We ran HSE06 on LiNiPO4 (Pnma) (element: Li) and found that its mean binding energy of the Li is 5.31 eV, its mean voltage for removing all the Li is 5.31 V, its swelling with the Li, against the emptied crystal is 11.6 %, its energy above rivals with all the Li removed is 204 meV per atom, its computed band gap with all the Li removed is 2.18 eV and its specific energy as a cathode for Li is 886 Wh/kg.
When LiMn2O4 (P213) (element: Li) is calculated with r2SCAN+U, the mean binding energy of the Li is 4.85 eV, the mean voltage for removing all the Li is 4.85 V, the swelling with the Li, against the emptied crystal is 5.2 % and the energy above rivals with all the Li removed is 231 meV per atom.